According to DFT-PBEsol, trigonal As2 Ga1 In2 N1 in P3m1, No. 156 (remark: without LO-TO splitting) has a highest zone-center phonon of 553 cm⁻¹.
At the optB88-vdW level, monoclinic As1 Ge1 Mg1 O8 Sb1 in Cm, No. 8 shows an electron effective mass of 0.32 electron masses.
At the DFT-r2SCAN level, Sn2Si3Ge5 in R3m (+1.5% shear strain between [0001] and [1-100]) shows an energy relative to the unstrained cell of 0.723 meV/atom and a shear stress of 0.641 GPa.
According to DFT (LDA), monoclinic Ba1 S2 Se4 Sr5 in Cm, No. 8 (remark: doubtful: it includes the strain energy of another functional's geometry) has a formation energy of -2.3 eV per atom.